DFT results

## EuMgC2O6 (R-3)
r²SCAN results
calculated band gap E_g: 1.08 eV

## CuCa2Si (R3m)
r2SCAN+rVV10 results
unscreened intraband plasma energy: 3.52 eV
lowest principal unscreened plasma frequency: 2.11 eV
energy of the lowest-lying plasmon: 11.34 eV
Q_LSP (−ε′/ε″) at 633 nm: 0.23
opaque-surface solar absorptance α_sol: 43 %
visible light transmittance of a 10 nm film: 45 %

## Ba2Pd12P7 (P-3)
r²SCAN results
average Bader volume of Ba: 22.2 Å^3
average Bader volume of Pd: 16.3 Å^3
average Bader volume of P: 15.6 Å^3

## lithium barium hydride (LiBaH3) (Pm-3m)
r²SCAN results
average Bader charge of Li: 0.87 e
average Bader charge of Ba: 1.40 e
average Bader charge of H: -0.76 e

## CuCo3La2Ge4 (P-4m2)
r²SCAN results
ρ: 7.76 g/cm³

## DyLa2Cs3Se6 (C2/m)
r2SCAN+rVV10 results
hole effective mass along the a axis: 0.75 m_e
m_h* along b: 0.76 m_e
out-of-plane hole effective mass (⊥ ab): 3.8 m_e

## 1T-VSeS
r2SCAN+rVV10 results
V/N: 19.1 Å^3/atom

## MnNa4SbO6 (P1)
r2SCAN+U results
net magnetization: 0.33 Bohr magnetons per atom

## MnAg2S3 (Cc)
r²SCAN results
average Bader charge of Ag: 0.50 e
average Bader charge of Mn: 1.25 e
average Bader charge of S: -0.75 e

## Am2CuKS4 (Cmcm)
r²SCAN results
N(E_F) including spin-orbit coupling: 0.82 per eV per atom

## W3Ta4Ti2 (P-3m1)
r²SCAN results
average interband ε₂ between 800 and 2500 nm: 52

## GaPd4Sr2As3 (P-4m2)
r²SCAN results
reflectance at 450 nm: 30 %
reflectance at 550 nm: 58 %
reflectance at 633 nm: 61 %
reflectance at 650 nm: 61 %